WFe (Cmmm, orthorhombic), under uniaxial strain of +1% in the [001] direction / EAM (force field) / strain energy: 1.152 meV per atom / stress along the uniaxial loading direction (positive for tension): 2.678 GPa
quartz (SiO₂) (P3₂21, trigonal), biaxially strained by +0.5% in the (0001) plane / Tersoff (force field) / strain energy: 0.218 meV per atom / mean in-plane stress σ_∥ (positive = tensile): 0.507 GPa
ordered Ge₀.₂₅Si₀.₇₅O₂ (Cmmm, orthorhombic), biaxially strained by -3% in the (010) plane / rigid-ion Morse (force field) / strain energy: 35.60 meV per atom / mean in-plane stress σ_∥ (positive = tensile): -23.27 GPa
SiC₇ (P4̄3m, cubic), biaxially strained by +0.8% in the (001) plane / PBE / strain energy: 2.133 meV per atom / mean in-plane stress σ_∥ (positive = tensile): 6.160 GPa
CsKO (F4̄3m, cubic), biaxially strained by +1.6% in the (111) plane / PBE+D3(BJ) / strain energy: -0.026 meV per atom / mean in-plane stress σ_∥ (positive = tensile): -0.030 GPa
Ba₂AlTaO₆ (P4/mmm, tetragonal), +2% biaxial strain in (100), no Poisson relaxation / PBEsol / strain energy: 11.05 meV per atom / mean in-plane stress σ_∥ (positive = tensile): 6.994 GPa
ordered SrHf₀.₅Ti₀.₅O₃ (P4/m, tetragonal), biaxially strained by -0.75% in the (001) plane / MACE-MPA-0 (machine-learned potential) / strain energy: 1.378 meV per atom / mean in-plane stress σ_∥ (positive = tensile): -2.268 GPa
GaAlBAs₃ (P3m1, trigonal), biaxially strained by +1.6% in the (0001) plane / PBE / strain energy: 5.055 meV per atom / mean in-plane stress σ_∥ (positive = tensile): 2.420 GPa
InGaSb2 (P3m1), +2% biaxial strain in the (0001) plane, other dimensions held / rSCAN / strain energy: 8.228 meV per atom / mean in-plane stress σ_∥ (positive = tensile): 2.062 GPa
ordered Ge₀.₃₇₅Si₀.₆₂₅ (P3m1, trigonal), biaxially strained by -1.5% in the (0001) plane / Tersoff (force field) / strain energy: 6.061 meV per atom / mean in-plane stress σ_∥ (positive = tensile): -3.171 GPa
ordered Ga₀.₅Al₁.₅O₃ (Cm, monoclinic), +3.6% shear, axes [100] and [010] / PET-MAD-S 1.6 (machine-learned potential) / strain energy: 4.767 meV per atom / stress in shear: 4.419 GPa
Ba3HfTi2O9 (Pmm2), +0.8% uniaxial strain along [010] / SevenNet-0 (machine-learned potential) / strain energy: 0.579 meV per atom / stress along the uniaxial loading direction (positive for tension): 1.646 GPa
ordered NbMoS₂.₅Se₁.₅ (P3m1, trigonal), biaxially strained by +2.4% in the (0001) plane / PBE+D3(BJ) / strain energy: 14.77 meV per atom / mean in-plane stress σ_∥ (positive = tensile): 5.239 GPa
Co₄NiSi₁₀ (R3̄m, rhombohedral), biaxially strained by +2.4% in the (101̄0) plane / GFN1-xTB (tight binding) / strain energy: 8.484 meV per atom / mean in-plane stress σ_∥ (positive = tensile): 3.855 GPa
2H-Ge, -3% biaxial strain in (0001), no Poisson relaxation / Tersoff (force field) / strain energy: 26.78 meV per atom / mean in-plane stress σ_∥ (positive = tensile): -6.740 GPa
CoV₂Se₄ (C2/m, monoclinic), under uniaxial strain of +2% in the [100] direction / PET-OMAD-S (machine-learned potential) / strain energy: 2.906 meV per atom / stress along the uniaxial loading direction (positive for tension): 2.839 GPa